{"compound": "β-Si3N4(0001) (NH2: 6.0/nm², NH: 6.0/nm²)", "system": "reaction N-H* + Zr(OMe)4 → N-Zr(OMe)3* + MeOH (first ligand exchange), 1.50 nm² cell", "method": "r²SCAN+rVV10", "TS bond length of the new H-O bond [angstrom]": 1.15, "TS bond length of the new Zr-N bond [angstrom]": 2.22, "TS bond length of the scissile N-H bond [angstrom]": 1.38, "TS bond length of the scissile Zr-O bond [angstrom]": 2.30, "TS imaginary frequency (lower bound) [cm-1]": 700}